DFT results

With r2SCAN-D4//ωB97X-D3(BJ), we obtain for the gas-phase dissociative ionization e⁻ + CoCp(PF3) → Co(PF3) + Cp⁺ + 2 e⁻ (remark: not checked against measurements) a thermochemical threshold energy at 0 K of 12.27 eV.